With GGA-PBEsol, we obtain for BaMnSb (P4/nmm) (remark: not the ground state) a transverse sound velocity vt of the polycrystalline aggregate of 1.716 km/s and a Debye temperature from elastic constants of 187.7 K.
Calculations on InCrCu₂O₄ (C2/m) with GGA-PBEsol (remark: not the ground state) yield a transverse sound velocity vt of the polycrystalline aggregate of 2.698 km/s and a Debye temperature from elastic constants of 393.9 K.
Calculations on ZnSc2In (Pmmm) with GGA-PBEsol yield a transverse sound velocity vt of the polycrystalline aggregate of 2.721 km/s and a Debye temperature from elastic constants of 333.7 K.
With GGA-PBEsol, we obtain for Cd₂CaCs₂Te₄ (C2/m) a transverse sound velocity vt of the polycrystalline aggregate of 1.530 km/s and a Debye temperature from elastic constants of 152.2 K.
With GGA-PBEsol, we obtain for ordered HgS₀.₂₅Te₀.₅Se₀.₂₅ (Cm) a transverse sound velocity vt of the polycrystalline aggregate of 1.288 km/s and a Debye temperature from elastic constants of 138.1 K.
With r²SCAN, we obtain for Ga₂BaO₄ (C2) a transverse sound velocity vt of the polycrystalline aggregate of 2.592 km/s and a Debye temperature from elastic constants of 343.6 K.
With GGA-PBEsol, we obtain for ordered Zn₀.₇₅Hg₀.₂₅Se₀.₅S₀.₂₅Te₀.₂₅ (Pm) a transverse sound velocity vt of the polycrystalline aggregate of 1.933 km/s and a Debye temperature from elastic constants of 222.5 K.
With HSE, we obtain for CdPb3S4 (Pm-3m) a transverse sound velocity vt of the polycrystalline aggregate of 2.111 km/s and a Debye temperature from elastic constants of 238.9 K.
With r²SCAN, we obtain for ordered OsAl₀.₅In₀.₅O₄ (P1̄) (remark: doubtful) a transverse sound velocity vt of the polycrystalline aggregate of 3.519 km/s and a Debye temperature from elastic constants of 529.7 K.
Calculations on Tl₃Na₂Br₅ (C2/m) with GGA-PBEsol yield a transverse sound velocity vt of the polycrystalline aggregate of 1.219 km/s and a Debye temperature from elastic constants of 128.5 K.
With r²SCAN, we obtain for ordered NaInS₁.₅Te₀.₅ (C2) a transverse sound velocity vt of the polycrystalline aggregate of 1.573 km/s and a Debye temperature from elastic constants of 171.7 K.
With r²SCAN, we obtain for SnCuYS₃ (P2₁/m) a transverse sound velocity vt of the polycrystalline aggregate of 2.220 km/s and a Debye temperature from elastic constants of 262.5 K.
Calculations on ordered Ba₁.₅Sr₀.₅AuO₂I (Cm) with MACE-MPA-0 (machine-learned potential) yield a transverse sound velocity vt of the polycrystalline aggregate of 1.409 km/s and a Debye temperature from elastic constants of 154.3 K.
Calculations on Zr₃Se₂S (R32) with GFN1-xTB (tight binding) yield a transverse sound velocity vt of the polycrystalline aggregate of 2.287 km/s and a Debye temperature from elastic constants of 272.9 K.
With PET-OMat-S (machine-learned potential), we obtain for Sr2Au2ZnSi5 (Amm2) a transverse sound velocity vt of the polycrystalline aggregate of 2.136 km/s and a Debye temperature from elastic constants of 261.6 K.
Calculations on YLu3Zr2P6 (Amm2) with PET-OMat-S (machine-learned potential) yield a transverse sound velocity vt of the polycrystalline aggregate of 3.160 km/s and a Debye temperature from elastic constants of 381.6 K.